DFT results

Crystal, Symmetry, Case, Method, Remark, Result
Ti2AuCuSi4, P-4m2, "Hf substituting for Ti, 1 in 8", GGA-PBE, doubtful: it includes the strain energy of another functional's geometry, substitution energy -0.10 eV
TlGaSSe, P-6m2, "As substituting for S, 1 in 8", rVV10, -, lattice constant a 3.961 Å; lattice constant c 16.02 Å; mean distance from the doped site to its 3 nearest neighbours 2.512 Å; change in volume per atom 0.191 %
CsGeBr2Cl (010) surface, Cm, 16.0 Å film, PBE+D3(BJ), -, surface energy 0.24 J/m²
ordered Mo0.25W0.75Se0.5Te1.5, -, ultrathin sheet, r²SCAN, doubtful: it includes the strain energy of another functional's geometry, formation energy -0.20 eV per atom
AuBe5-type ZrNi5, F-43m, "Ag substituting for Ni (16-fold site), 5% Ag", GGA-PBEsol, -, lattice constant a 6.643 Å; mean distance from the doped site to its 16 nearest neighbours 2.814 Å; change in volume per atom 1.655 %
CoMoGe2, P21, "(100) surface, 14.5 Å film", GGA-PBE, -, work function 4.65 eV
Li7Pb2, Cmmm, "substitutional Cd impurity at the Pb site (Cd_{Pb}) (next to 13 Li and 1 Pb), 1 in 8", PW91, doubtful, substitution energy 0.49 eV
ordered Zn0.5Cd0.5CO3, R-3, -, r²SCAN, -, calculated widest gap near the Fermi level 3.970 eV; calculated gap between filled and empty levels 3.970 eV
In6PAs5, P2, "substitutional Te impurity at the As site (Te_{As}) (site 3 of 3), 1 in 10", LDA, doubtful, substitution energy 0.40 eV
Ta4Fe4BiSb3, P-43m, -, r²SCAN, -, electron effective mass 0.36 electron masses
ordered MgS0.5Se0.5, R3m, -, SevenNet-l3i5+D3(BJ) (machine-learned potential), -, formation energy -1.35 eV per atom
Ga2SeS, -, sheet, RPBE, doubtful, ionization energy 5.88 eV
IrO2, -, "(100)-cut slab, about 11 Å thick, with S for the outermost O", GGA-PBEsol, -, work function 5.35 eV
HfZrVTiO8, Pm, -, GGA-PBEsol, -, energy of mixing from HfZr2TiO8 and HfV2TiO8 in the Pm structure 10.80 meV/atom
ordered MoS0.5SeTe0.5, P3m1, "substitutional Br impurity at the Se site (Br_{Se}) (site 1 of 2), 1 in 8", B3LYP, "doubtful: the moment doesn't fit the electron count, so bands are partly filled on this k-mesh", calculated widest gap near the Fermi level 0.236 eV; calculated gap between filled and empty levels 0.000 eV; net spin moment of the cell 0.500 μB; largest spin moment on one atom 0.204 μB
ordered BeAl0.5Ga1.5O4, Pm, -, GGA-PBE, -, bulk modulus 146 GPa
Ti2CN, C2/m, -, r²SCAN, -, density of states within about 0.2 eV of the Fermi level 0.308 states/eV per atom
LiIO3, P3, "neutral I vacancy, 30-atom cell, from the pure elements", GGA-PBEsol, -, formation energy 6.33 eV
PbLi2Sn (110) surface, Fm-3m, 5.0 Å film, WC, -, work function 3.25 eV
CaScPt4, F-43m, "neutral Pt antisite on the Sc site (Pt_{Sc}), 24-atom cell, from the pure elements", WC, doubtful: it includes the strain energy of another functional's geometry, formation energy 2.66 eV
FeCoNi6, P4/mmm, "neutral Co antisite on the Ni site (Co_{Ni}) (next to 4 Fe and 8 Ni), 32-atom cell", GGA-PBEsol, -, mean outward shift of the defect site's first shell of neighbours -0.004 Å; largest shift of a host atom 0.012 Å
Ta2NbGe4Si2, C222, "(001) surface, 13.4 Å film", r²SCAN, -, calculated band gap 0.00 eV
NiAs-type NiSe (10-10) surface, -, 15.8 Å film, r²SCAN+rVV10, -, density of states within about 0.2 eV of the Fermi level 0.633 states/eV per atom
wurtzite InP, P63mc, "(10-10) surface, 3.6 Å film", GGA-PBE, -, mean distance to the nearest neighbour 2.521 Å; distance between the film's outermost nuclei 1.854 Å; shortest distance between two atoms 2.521 Å